Relaxed structures from a DFT study of the reaction NiCl2* → NiCl* + Cl* on Al/Ni-terminated NiAl(110) precovered with 7.5 CH3 per nm²

They can include metastable forms and reference structures, such as a clean host or a free molecule. Learned potentials proposed many of the starting structures, and made any amorphous part.

A slab (Al32C7H21Ni32), relaxed in rev-vdW-DF2 with the first 32 atoms held:
92
Lattice="9.9787 0 0 -3.3262 9.408 0 0 0 22.5" pbc="T T F"
Ni 0 0 6
Al 2.495 0 6
Ni 4.989 0 6
Al 7.484 0 6
Al -0.832 2.352 6
Ni 1.663 2.352 6
Al 4.158 2.352 6
Ni 6.652 2.352 6
Ni -1.663 4.704 6
Al 0.832 4.704 6
Ni 3.326 4.704 6
Al 5.821 4.704 6
Al -2.495 7.056 6
Ni 0 7.056 6
Al 2.495 7.056 6
Ni 4.989 7.056 6
Al 0.832 1.176 8.037
Ni 3.326 1.176 8.037
Al 5.821 1.176 8.037
Ni 8.316 1.176 8.037
Ni 0 3.528 8.037
Al 2.495 3.528 8.037
Ni 4.989 3.528 8.037
Al 7.484 3.528 8.037
Al -0.832 5.88 8.037
Ni 1.663 5.88 8.037
Al 4.158 5.88 8.037
Ni 6.653 5.88 8.037
Ni -1.663 8.232 8.037
Al 0.832 8.232 8.037
Ni 3.326 8.232 8.037
Al 5.821 8.232 8.037
Al 4.163 2.339 10.045
Al 9.139 2.351 10.041
Al 0.855 4.681 10.012
Al 5.831 4.73 9.977
Al 7.472 7.044 10.039
Ni 4.972 7.084 10.019
Ni 1.709 9.372 10.042
Al 7.492 0.009 10.059
Ni 0.019 0.055 10.087
Ni 6.644 2.395 10.1
Ni 3.332 4.687 10.052
Ni -0.02 6.968 10.088
Al 2.488 7.049 10.06
Al -0.801 9.401 10.067
Ni 1.673 2.279 10.179
Ni -1.655 4.734 10.173
Ni 0.034 3.536 11.87
Ni 5.044 3.641 11.91
Ni -1.682 8.193 11.903
Ni 8.281 1.188 11.997
Ni 1.659 5.818 11.993
Ni 6.587 5.845 11.974
Al 4.142 5.936 12.009
Al 0.828 8.18 12.02
Al 5.825 8.243 12.04
Ni 3.429 1.189 12.051
Al 5.77 1.161 12.066
Al 2.526 3.515 12.11
Ni 3.352 8.242 12.106
Al 7.528 3.496 12.155
Al 0.868 1.119 12.386
Al -0.881 5.91 12.424
C 5.27 5.044 13.649
C 4.382 1.149 13.93
C 7.989 2.532 13.943
C 1.891 4.502 13.858
H 8.154 1.429 14.015
H 5.194 3.982 13.976
H 6.237 5.422 14.044
H 1.776 5.602 14.01
C 3.742 8.14 14.104
H 5.435 1.325 14.246
H 4.496 5.58 14.234
H 0.997 4.043 14.302
H 4.114 0.202 14.423
C 0.986 0.944 14.415
H 3.824 1.965 14.412
H 8.863 2.985 14.429
H 4.775 7.924 14.436
H 2.759 4.224 14.483
C -1.045 6.066 14.455
H 7.102 2.728 14.573
H 3.095 7.373 14.558
H 3.477 9.105 14.56
H 1.712 0.152 14.659
H -1.82 6.811 14.694
H 0.02 0.659 14.858
H 1.326 1.871 14.903
H -1.321 5.119 14.945
H -0.102 6.417 14.905
